Calculated properties

r2SCAN meta-GGA gives Hf3Rh2Zn3 [P-62m, No. 189] a nearest-neighbour bond length d(Hf–Rh) of 2.67 Å and a minimum Zn–Zn interatomic distance of 2.71 Å.

r2SCAN meta-GGA predicts that CaYIr2Ga [Imm2, No. 44] has a nearest-neighbour bond length d(Ir–Ga) of 2.55 Å, a nearest-neighbour bond length d(Y–Ir) of 2.96 Å and a nearest-neighbour bond length d(Ca–Ir) of 2.97 Å.

r²SCAN+rVV10 predicts that BiCuTe2 [P2/m, No. 10] has a nearest-neighbour bond length d(Cu–Te) of 2.57 Å and a nearest-neighbour bond length d(Bi–Te) of 3.12 Å.

r2SCAN meta-GGA gives Y2CoSi3 [P6/mmm, No. 191] a nearest-neighbour bond length d(Co–Si) of 2.21 Å and a nearest-neighbour bond length d(Y–Si) of 3.03 Å.

r2SCAN meta-GGA predicts that BaSr6Ca5 [Immm, No. 71] has a nearest-neighbour bond length d(Sr–Ca) of 4.06 Å, a minimum Ca–Ca interatomic distance of 4.10 Å and a nearest-neighbour bond length d(Ba–Ca) of 4.23 Å.

r²SCAN+rVV10 gives AgZn2Te3 [Cc, No. 9] a nearest-neighbour bond length d(Zn–Te) of 2.61 Å and a nearest-neighbour bond length d(Ag–Te) of 2.71 Å.

r²SCAN+U+rVV10 gives Cu2PuI8 [C2/m, No. 12] a nearest-neighbour bond length d(Cu–I) of 2.54 Å and a nearest-neighbour bond length d(Pu–I) of 2.98 Å.

r2SCAN meta-GGA predicts that Sr2ZnO2BrCl [I4mm, No. 107] has a nearest-neighbour bond length d(Zn–O) of 2.04 Å, a nearest-neighbour bond length d(Sr–O) of 2.59 Å, a nearest-neighbour bond length d(Zn–Cl) of 2.71 Å and a nearest-neighbour bond length d(Zn–Br) of 3.04 Å.

r2SCAN meta-GGA gives ordered ZrAs0.5P0.5 [R3m, No. 160] a nearest-neighbour bond length d(Zr–P) of 2.59 Å and a nearest-neighbour bond length d(Zr–As) of 2.78 Å.

r2SCAN meta-GGA predicts that Pd5Cu4Au [P4/mmm] has a nearest-neighbour bond length d(Pd–Cu) of 2.57 Å and a nearest-neighbour bond length d(Pd–Au) of 2.80 Å.

r²SCAN+U+rVV10 gives LiMnInI4 [P2_1/m, No. 11] a nearest-neighbour bond length d(Mn–I) of 2.69 Å, a nearest-neighbour bond length d(Li–I) of 2.76 Å and a nearest-neighbour bond length d(In–I) of 3.51 Å.

r2SCAN meta-GGA gives La2Th5O13 [R3m, No. 160] a nearest-neighbour bond length d(La–O) of 2.23 Å and a nearest-neighbour bond length d(Th–O) of 2.36 Å.

r2SCAN meta-GGA gives SrAg5F8 [I-4m2] a nearest-neighbour bond length d(Ag–F) of 2.19 Å and a nearest-neighbour bond length d(Sr–F) of 2.37 Å.

r2SCAN meta-GGA gives BaMg2Sn2 [I4/mmm, No. 139] a nearest-neighbour bond length d(Mg–Sn) of 2.93 Å, a minimum Sn–Sn interatomic distance of 2.93 Å and a nearest-neighbour bond length d(Ba–Sn) of 3.76 Å.

r2SCAN meta-GGA predicts that KSrY(BO3)2 [P2_1/m, No. 11] has a nearest-neighbour bond length d(B–O) of 1.37 Å, a nearest-neighbour bond length d(Y–O) of 2.20 Å, a nearest-neighbour bond length d(Sr–O) of 2.67 Å and a nearest-neighbour bond length d(K–O) of 2.83 Å.

r²SCAN+rVV10 gives vacancy-ordered double perovskite Tl2ZrCl6 [Fm-3m] a nearest-neighbour bond length d(Zr–Cl) of 2.46 Å and a nearest-neighbour bond length d(Tl–Cl) of 3.51 Å.

r2SCAN meta-GGA predicts that NiRh9Pt2 [P4/mmm, No. 123] has a nearest-neighbour bond length d(Ni–Rh) of 2.64 Å, a minimum Rh–Rh interatomic distance of 2.64 Å and a nearest-neighbour bond length d(Rh–Pt) of 2.70 Å.

r2SCAN meta-GGA predicts that Sc2FeRu5B2 [P4/mbm, No. 127] has a nearest-neighbour bond length d(Ru–B) of 2.19 Å, a nearest-neighbour bond length d(Fe–Ru) of 2.56 Å and a nearest-neighbour bond length d(Sc–B) of 2.64 Å.

r2SCAN meta-GGA gives Sc3RhAl3Sn2 [P-62m, No. 189] a nearest-neighbour bond length d(Rh–Al) of 2.60 Å, a nearest-neighbour bond length d(Sc–Rh) of 2.75 Å and a nearest-neighbour bond length d(Al–Sn) of 2.78 Å.

r2SCAN meta-GGA predicts that Y2MnIr3Si4 [P-4m2, No. 115] has a nearest-neighbour bond length d(Ir–Si) of 2.39 Å, a nearest-neighbour bond length d(Mn–Si) of 2.47 Å and a nearest-neighbour bond length d(Y–Si) of 3.10 Å.

r²SCAN+rVV10 gives Rb3PrTm2Te6 [C2/m, No. 12] a nearest-neighbour bond length d(Tm–Te) of 3.07 Å, a nearest-neighbour bond length d(Pr–Te) of 3.19 Å and a nearest-neighbour bond length d(Rb–Te) of 3.55 Å.

r²SCAN+U+rVV10 predicts that AgMoCl4 [C2/c, No. 15] has a nearest-neighbour bond length d(Mo–Cl) of 2.44 Å and a nearest-neighbour bond length d(Ag–Cl) of 2.63 Å.

r2SCAN meta-GGA predicts that Ba5Ge2Si [I4/mcm] has a minimum Ge–Ge interatomic distance of 2.59 Å, a nearest-neighbour bond length d(Ba–Ge) of 3.47 Å and a nearest-neighbour bond length d(Ba–Si) of 3.61 Å.

r2SCAN meta-GGA gives Sc2Mn17C3 [P1] a nearest-neighbour bond length d(Mn–C) of 1.90 Å, a minimum Mn–Mn interatomic distance of 2.40 Å and a nearest-neighbour bond length d(Sc–C) of 2.50 Å.